DFT results

[ωB97M-V//ωB97X-D3(BJ)] gaseous MoOCl⁺, cation of: chlorooxomolybdenum: multiplicity of the most stable spin state = 3
[DFT (PBEsol)] interstitial C at a Σ17 61.9° (1 -5 5)/(-7 -1 1) asymmetric GB in bcc Mo, site no. 2 of 64 in order of increasing energy from a machine-learning potential, 0.71 solutes per nm² (remark: not checked against measurements): E_seg relative to the most stable site in bulk Mo (negative if bound) = -2.05 eV
[HSE06-D3(BJ)//r2SCAN+rVV10] amorphous Al2O3 with 7.2 F per nm², ligand transfer F* + Hhfac → hfac* + HF, which hands hfac to a top Al atom (originally bonded to 2 O and 2 F), 1.11 nm² cell (remark: r2SCAN+rVV10 missed its lab check on barriers; a lower path may exist; one patch of a glass that a learned potential made; the barrier may be largely the molecule's release from another site; the surface is metastable, as it has a lower form): E_a from the adsorbed state = 1.22 eV, transition state energy with respect to the separated reactants = -0.05 eV, energy barrier of the back reaction from the adsorbed products = 0.49 eV
[LC-ωPBE-D3(BJ)/SMD//B3LYP-D4 with no outer waters] binding of the C₂H₄NO₂⁻ anion to [Pb(H₂O)₆]²⁺ yielding [Pb(C₂H₄NO₂)(H₂O)₃]⁺ + 3 H₂O in water, ligand, in any protonation state: glycinate (remark: the same calculation in ωB97M-V/SMD missed its lab check; the method's mean absolute error on like measurements is 8.8 log units): log10 of the association constant at 25 °C = 14.1